r²SCAN gives the (100) surface of Na3Ir4Ge4 (I-43m) a surface energy σ of 1.2 J m-2.